{"formula": "anatase titania", "case": "substitutional yttrium impurity at the titanium site complexed with a hydrogen interstitial, charge +1, spin 1/2, about Cs symmetry, nucleus: O with 3 Ti at 1.92 to 2.00 Å, 2.67 Å from the atom with the most spin, mean of 2 alike", "xc": "HSE", "remark": "a lower, rearranged state exists", "¹⁷O HFC principal value A_ii (lowest in magnitude) [MHz]": -3.39, "¹⁷O principal hyperfine coupling constant (middle by magnitude) [MHz]": -3.50, "principal component of A(¹⁷O) with the largest absolute value [MHz]": -22.3, "core-polarisation term of the isotropic ¹⁷O HFCC [MHz]": 5.14}
{"formula": "splitting of the silicon–hydrogen bond of Si(SiH3)3–H (a cluster mimicking silicon) by HF dissolved in water", "case": "1 M etchant, 4 more waters treated explicitly, direct channel with no intermediate adduct, distinct from the lowest-lying path found", "xc": "ωB97M-V/SMD//B3LYP-D4", "remark": "this method missed its lab check", "overall free-energy barrier ΔG‡ (25 °C, largest climb from the reactants or any earlier minimum) [kJ/mol]": 99.2}
{"formula": "hydroxylated (-111) surface of monoclinic HfO2 (2.3 terminal OH/nm², 2.3 bridging OH/nm², 2.3 H2O/nm²)", "case": "adsorbed product of the step O-H* + GaMe3 → O-GaMe2* + CH4, adsorbate coverage of 0.76 per nm²", "xc": "r2SCAN on r2SCAN+rVV10 geometries", "remark": "the product may have lower forms", "vacuum level (VL) shift due to the adsorbate, referenced to the adsorbate-free surface [eV]": 0.07}
{"formula": "•Ge≡Ge3 defect near the SiO2/Ge(001) interface", "case": "1.1 Å into the Ge from interface 2, total charge 0, reaction: Ge-H → bare Ge + H in a nearby bond", "xc": "RPBE", "remark": "one path at one site in one model; the products have a lower arrangement; not checked against measurements", "reverse reaction barrier [eV]": 0.44, "reaction energy [eV]": 1.13}
{"formula": "c-indium sesquioxide", "case": "hydrogen interstitial complexed with an oxygen interstitial, overall spin moment 1 μB when the defect charge is +2, 0 μB when it is +1, metastable arrangement when it is +2", "xc": "HSE06 + one-dimensional multiphonon theory", "remark": "the pair isn't bound at some charges; other routes probably dominate; such values missed their lab check badly, and real capture can be far faster", "direct MPE electron capture cross section at 300 K (initial charge +2) [cm²]": 2.1e-17, "direct MPE electron capture cross section at 150 K (initial charge +2) [cm²]": 1.4e-17, "direct MPE electron capture cross section at 450 K (initial charge +2) [cm²]": 3.2e-17, "direct multiphonon electron capture coefficient at 300 K for the defect in charge state +2 [cm³/s]": 5.3e-10, "E_a of the electron capture cross section around 300 K, defect initially in charge state +2 [eV]": 0.03}
{"formula": "rutile stannic oxide", "sg": "P42/mnm", "case": "substitutional molybdenum impurity at the tin site, charge +1, spin 1/2, about D2h symmetry, nucleus: Sn with 6 O at 2.06 to 2.11 Å, 3.73 Å from the atom with the most spin, mean of 4 alike", "xc": "PBEsol on HSE06 geometries", "remark": "the isotropic part lacks core polarization", "Fermi contact term of the ¹¹⁹Sn hyperfine interaction [MHz]": -34.9, "A_dip(¹¹⁹Sn) (A∥ = A_iso + 2A_dip) [MHz]": -5.11}
{"formula": "amorphous InGaO_x (In/Ga = 1/1)", "case": "O atom (bonded to 3 In and 1 Ga; to 3 In without the defect; 2.46 Å from the defect) at interstitial H (charge -1; as H on metal; nearest metals Ga at 1.5 Å, Ga at 1.7 Å, Ga at 2.9 Å, In at 3.0 Å and In at 3.3 Å)", "xc": "LAK on r2SCAN geometries", "remark": "such values missed their lab check; a learned potential made the glass; usually not the lowest form at this charge", "¹⁷O quadrupole coupling C_Q (eQV_zz/h) [MHz]": 2.96}
{"formula": "formation of In(OH)(NH2)2(NH3) and In(NH2)3(NH3) from H2O and In(NH2)2(NH3)(NHIn(NH2)2(NH3)) in an aqueous medium", "case": "solutes in molecular (undissociated) form, 1 M in pure water, implicit solvation only", "xc": "DLPNO-CCSD(T)/CBS//B3LYP-D4 plus ωB97M-V/SMD solvation", "remark": "checked against only a few measurements", "reaction free energy at 25 °C [kJ/mol]": -22.0}